DFT results

We ran r²SCAN on La₂CuGaO₆ in C2/m and found that its atomic volume is 11.7 Å^3/atom.
When NaAgS in C2/m is calculated with r²SCAN, the energy relative to the most stable decomposition products is 9 meV per atom.
We ran mBJ on Cs₄Pb₄Sn₅ in I4mm and found that its calculated offset of the smallest direct gap above Eg from the modified Becke–Johnson (mBJ) potential is 0.07 eV.
When NbPd2 in Immm is calculated with r²SCAN, the ΔEf is -0.44 eV atom⁻¹.